First-principles data

| crystal | case | functional | remark | result |
|---|---|---|---|---|
| gas-phase reaction SiH2I2 → SiI2 + H2 | - | transition-state theory on ωB97M-V//PBE0-D3(BJ) with Lindemann falloff | this method missed its lab check on main-group rates | log10 of the rate constant in s⁻¹ (300 °C, in 100 Pa of N2) -10.7 |
| gas-phase reaction BH2Br → BBr + H2 | - | transition-state theory on r2SCAN-D4//PBE0-D3(BJ) with Lindemann falloff | the same calculation in ωB97M-V missed its lab check on main-group rates; the program warned about an electronic state | log10 of the rate constant in s⁻¹ (300 °C, in 100 Pa of N2) -21.7 |
| organosilicate glass (SiCOH) with CH3/Si = 2/3 (Si$_{27}$C$_{18}$O$_{45}$H$_{54}$ model) | reaction Si-CH3 + H2O → Si-OH + CH4 of one molecule with one Si-CH3 bond, scission of a representative 1.84 Å bond, with 3 O and 1 C around the attacked silicon and 3 H and 1 Si around the leaving carbon, whose other bonds lie 109°, 110° and 113° from it | transition-state theory on r2SCAN+rVV10 | not checked against measurements; the glass is a bond-switching model; may be several orders of magnitude too high; no tunnelling or back reaction | log10 of the rate constant in s⁻¹ (once the molecule is beside the bond, 25 °C) -22.5; log10 of the rate per bond in s⁻¹ (in equilibrium with the gas at 1 bar, 25 °C) -23.4 |
| Al$_3$O$_3$N (amorphous) | reaction Al-O + H2O → Al-OH + H-O of one molecule with one Al-O bond, attack on Al bonded to 3 O and 1 N, at one 1.74 Å bond chosen for a low-energy TS, the leaving O linking 3 Al with angles of 117° and 126° to that bond | transition-state theory on r2SCAN+rVV10 | not checked against measurements; a learned potential made the glass; other bonds change too; may be several orders of magnitude too high; the search is unsure in glasses with a metal; includes the molecule's move from another atom, where it may react more easily; the attacked bond doesn't fully break; no tunnelling or back reaction | log10 of the rate constant in s⁻¹ (once the molecule is beside the bond, 25 °C) 2.3 |